First-principles data

When the reaction O-Ge(OMe)3* + H2O → O-Ge(OH)(OMe)2* + MeOH (co-reactant's ligand exchange; following O-H* + Ge(OMe)4 → O-Ge(OMe)3* + MeOH; the grafted Ge is bonded to one O of the surface) on α-cristobalite SiO2(101) with a single-silanol density of 4.9 nm⁻² (in-plane supercell area of 1.63 nm²) is calculated with transition-state theory on r²SCAN+rVV10 (remark: this method missed its lab check on barriers; a higher saddle may lie on the way; the products lie above the transition state), the common logarithm of the rate coefficient in s⁻¹ for reaction from the adsorbed state at T = 300 °C is 6.3 and the common logarithm of the rate coefficient in s⁻¹ for reaction from the adsorbed state at T = 400 °C is 7.2.